We ran r²SCAN+rVV10 on cubic MgTe (#223) and found that its G is 7 GPa and its elastic modulus is 19 GPa.
We ran r²SCAN on orthorhombic Ni2Mn2H (#64) and found that its G is 81 GPa and its elastic modulus is 204 GPa.
We ran r²SCAN on hexagonal Fe5Mn (#191) and found that its G is 40 GPa and its elastic modulus is 109 GPa.
When trigonal Au2CaSrAs2 (#164) is calculated with r²SCAN+rVV10, the G is 37 GPa and the elastic modulus is 94 GPa.
We ran r²SCAN on Mg3ZrB6O14 (Cm) and found that its G is 121 GPa and its elastic modulus is 305 GPa.
When rhombohedral Be3Zr (#166) is calculated with r²SCAN, the G is 93 GPa and the elastic modulus is 222 GPa.
We ran r²SCAN on rhombohedral Fe4MnNb2Zr (#160) and found that its G is 82 GPa and its elastic modulus is 207 GPa.
We ran r²SCAN+U on orthorhombic VMnLi2O4F (#62) and found that its G is 37 GPa and its elastic modulus is 94 GPa.
We ran r²SCAN on TlAsO3 (P21) and found that its G is 5 GPa and its elastic modulus is 14 GPa.
When trigonal AlFeMgTe4 (#156) is calculated with r²SCAN, the G is 10 GPa and the elastic modulus is 26 GPa.
We ran r²SCAN+rVV10 on cubic ZrOSe (#198) and found that its G is 56 GPa and its elastic modulus is 147 GPa.
We ran r²SCAN+rVV10 on monoclinic V7NbTe8 (#12) and found that its G is 46 GPa and its elastic modulus is 114 GPa.
When tetragonal AuFe (#123) is calculated with r²SCAN, the G is 50 GPa and the elastic modulus is 135 GPa.
When HfHO (P-4m2) is calculated with r²SCAN, the G is 76 GPa and the elastic modulus is 200 GPa.
When orthorhombic Mn4Ca3SrO12 (#26) is calculated with r²SCAN, the G is 111 GPa and the elastic modulus is 281 GPa.
We ran r²SCAN on monoclinic Os2MnO6 (#12) and found that its G is 121 GPa and its elastic modulus is 285 GPa.
When MnP-type FeP (#62) is calculated with r²SCAN, the G is 146 GPa and the elastic modulus is 340 GPa.
When Cu2MgO4 (Imma) is calculated with r²SCAN+U, the G is 82 GPa and the elastic modulus is 207 GPa.
When CrPt (P4/mmm) is calculated with PBEsol, the G is 118 GPa and the elastic modulus is 306 GPa.
When orthorhombic In2ZnP2Te (#44) is calculated with r²SCAN+rVV10, the G is 30 GPa and the elastic modulus is 78 GPa.
When Ba2NiThO6 (C2/m) is calculated with r²SCAN, the G is 42 GPa and the elastic modulus is 113 GPa.
When CdMn2UO6 (R3) is calculated with r²SCAN+U, the G is 38 GPa and the elastic modulus is 103 GPa.
We ran r²SCAN on hexagonal PtCo (#194) and found that its G is 99 GPa and its elastic modulus is 260 GPa. As measured, PtCo (phase not stated) has a Young's modulus of 196.13 GPa (tempered after quenching, partly ordered).
When rhombohedral TaCrN2 (#160) is calculated with r²SCAN, the G is 215 GPa and the elastic modulus is 525 GPa.